{"formula": "BaSeI", "sg": "Immm", "xc": "TPSS", "average electron effective mass [m_0]": 0.92}